O₆Pb₂RuTi (space group Pm) / SCAN+rVV10 (remark: doubtful: the cell and its end members may not have kept one structure) / PbRuO₃–PbTiO₃ mixing energy (P21/m endmembers as reference) 27.99 meV atom⁻¹